DFT results

Q: What does DFT (LDA) give for the perovskite modification of GdScO3 ((001) film at +3% biaxial strain, space group Cc, pseudocubic axes a ≤ b) (remark: not checked against measurements)?
A: The average Sc polar off-centering along a is 0.144 Å, the polar displacement parallel to b averaged over scandium sites is 0.144 Å, the c component of the average Sc polar displacement is 0.119 Å and the polarization P from ionic displacements and formal charges is 64.3 μC/cm2.